Simulation summary

AK13 gives a substitutional calcium impurity at the barium site in BaOsF$_{6}$ [R-3m] (1 in 4) a theoretical largest spacing between adjacent energy levels near the Fermi level of 1.876 eV and a theoretical energy separation between the highest filled and lowest empty states of 0.680 eV.
DFT-HSE06 predicts that the neutral niobium vacancy in Ba$_{2}$NbN$_{3}$ [C2/c] (24-atom cell) has a theoretical largest spacing between adjacent energy levels near the Fermi level of 1.092 eV, a theoretical energy separation between the highest filled and lowest empty states of 0.670 eV, a net magnetic moment of the simulation cell (spin only) of 5 Bohr magnetons and a largest local magnetic moment (spin contribution) of 1.634 Bohr magnetons.
DFT-HSE06 predicts that Ga3P2As [C222] has a theoretical largest spacing between adjacent energy levels near the Fermi level of 2.015 eV and a theoretical energy separation between the highest filled and lowest empty states of 2.015 eV.
DFT-HSE06 predicts that a substitutional magnesium impurity at the calcium site in CaTeO$_{4}$ [P2/c] (1 in 8) has a theoretical largest spacing between adjacent energy levels near the Fermi level of 3.905 eV and a theoretical energy separation between the highest filled and lowest empty states of 3.905 eV.
When undoped Nb2O5 (phase not stated) is measured, the band gap is 3.4 eV (approximate). DFT-HSE06 predicts that a substitutional silicon impurity at the oxygen site (next to 2 Nb) in R-Nb$_{2}$O$_{5}$ [C2/m] (1 in 30) has a theoretical largest spacing between adjacent energy levels near the Fermi level of 2.352 eV, a theoretical energy separation between the highest filled and lowest empty states of 0.595 eV, a net magnetic moment of the simulation cell (spin only) of 0.000 Bohr magnetons and a largest local magnetic moment (spin contribution) of 0.000 Bohr magnetons.
DD-RSH-CAM predicts that a neutral Cu interstitial in SnAl2O4 [Ama2] (42-atom cell) has a theoretical largest spacing between adjacent energy levels near the Fermi level of 3.179 eV, a theoretical energy separation between the highest filled and lowest empty states of 1.974 eV, a net magnetic moment of the simulation cell (spin only) of 1 Bohr magnetons and a largest local magnetic moment (spin contribution) of 0.136 Bohr magnetons.
r²SCAN+D3(BJ)-ATM predicts that a substitutional sulfur impurity at the oxygen site (5-fold site) in Fr$_{2}$TlTaO$_{4}$ [Imm2] (6.25% S) has a theoretical largest spacing between adjacent energy levels near the Fermi level of 3.886 eV and a theoretical energy separation between the highest filled and lowest empty states of 3.886 eV.
In experiments on undoped PtS (P42/mmc), the optical gap is 0.8 eV (300 K, direct). DFT-PBEsol predicts that Ge substituting for S in PtS [P42/mmc] (1 in 16) (remark: doubtful: the moment doesn't fit the electron count, so bands are partly filled on this k-mesh) has a theoretical largest spacing between adjacent energy levels near the Fermi level of 0.242 eV and a theoretical energy separation between the highest filled and lowest empty states of 0.000 eV.
In the lab, undoped Ca2Sb2O7 (weberite, Imma) shows a band gap of 3.9 eV. DFT-HSE06 gives neutral antisite calcium on the antimony sublattice in pyrochlore Ca$_{2}$Sb$_{2}$O$_{7}$ (44-atom cell) a theoretical largest spacing between adjacent energy levels near the Fermi level of 2.126 eV, a theoretical energy separation between the highest filled and lowest empty states of 0.135 eV, a net magnetic moment of the simulation cell (spin only) of 3 Bohr magnetons and a largest local magnetic moment (spin contribution) of 0.778 Bohr magnetons.
r²SCAN+D3(BJ)-ATM gives a substitutional tin impurity at the aluminum site (site 1 of 2) in Ga$_{2}$AlP$_{3}$ [Pm] (1 in 4) a theoretical largest spacing between adjacent energy levels near the Fermi level of 1.540 eV and a theoretical energy separation between the highest filled and lowest empty states of 0.000 eV.
In experiments on undoped ZnTiO3 (R-3), the band gap is 3.1 eV. DFT-PBEsol gives a substitutional germanium impurity at the titanium site in ilmenite-type ZnTiO$_{3}$ [R-3] (1 in 8) a theoretical largest spacing between adjacent energy levels near the Fermi level of 3.040 eV and a theoretical energy separation between the highest filled and lowest empty states of 3.040 eV.
OFR2 predicts that a substitutional cobalt impurity at the aluminum site (site 3 of 3) in Sc$_{2}$GaAl$_{3}$N$_{6}$ [P4mm] (1 in 12) has a theoretical largest spacing between adjacent energy levels near the Fermi level of 0.859 eV and a theoretical energy separation between the highest filled and lowest empty states of 0.859 eV.
LAK predicts that a substitutional tin impurity at the indium site in InGa$_{2}$As$_{3}$ [P1] (1 in 6) has a theoretical largest spacing between adjacent energy levels near the Fermi level of 0.836 eV and a theoretical energy separation between the highest filled and lowest empty states of 0.000 eV.
DFT-HSE06 predicts that a substitutional gallium impurity at the silicon site (site 5 of 5) in CaSi$_{2}$O$_{5}$ [P-1] (1 in 8) has a theoretical largest spacing between adjacent energy levels near the Fermi level of 4.213 eV, a theoretical energy separation between the highest filled and lowest empty states of 1.863 eV, a net magnetic moment of the simulation cell (spin only) of 1 Bohr magnetons and a largest local magnetic moment (spin contribution) of 0.611 Bohr magnetons.
HISS+SOC predicts that neutral antisite antimony on the aluminum sublattice (next to 2 P and 2 Sb) in ordered AlP$_{0.2}$Sb$_{0.8}$ [Imm2] (70-atom cell) has a theoretical largest spacing between adjacent energy levels near the Fermi level of 1.435 eV and a theoretical energy separation between the highest filled and lowest empty states of 1.435 eV.
DFT-HSE06 gives SiP$_{2}$O$_{7}$ [P2$_{1}$/c] a theoretical largest spacing between adjacent energy levels near the Fermi level of 7.531 eV and a theoretical energy separation between the highest filled and lowest empty states of 7.531 eV.